With N12, we obtain for In3Al2P3As2 (R3m) a calculated lowest direct bandgap of 0.752 eV.